[PBEsol] RuCu9Al2 (P-3m1), external pressure of 5 GPa: atomic volume = 11.7 Å³/atom
[PBE] HZO (HfZrO4) (Pc), (100) biaxial strain, ε = -0.75%: atomic volume = 11.7 Å³/atom
[PBEsol] cubic calcium ruthenium trioxide: spin polarisation near the Fermi level = 8.21 %, largest atomic spin magnetic moment = 0.808 μB
[LDA] Sc4C3 (R-3m): C44 = 54.20 GPa, polycrystalline Poisson's ratio ν (Hill average) = 0.355, longitudinal sound velocity v_l (polycrystalline) = 7.426 km/s, isotropic aggregate V_S = 3.523 km/s, Θ_D (elastic) = 476.1 K